Calculated properties

HSE06 predicts that CoO$_{6}$Sn$_{2}$Zn (No. 146) (remark: doubtful) has a calculated band gap of 2.57 eV.
SG4 predicts that rutile lead dioxide ((110) in-plane biaxial strain of +1%) has a calculated band gap of 0.00 eV. In experiments on unstrained PbO2 (β, P42/mnm), the optical gap is 1.7 eV.
HSE06 predicts that chalcopyrite cadmium silicon arsenide (No. 122) ((100) in-plane biaxial strain of +1%) has a calculated band gap of 1.36 eV. In the lab, unstrained CdSiAs2 (I-42d) shows a band gap of 1.6 eV.
HSE06 predicts that Ba3Mn2O5 (Immm) (remark: not the ground state) has a calculated band gap of 0.00 eV.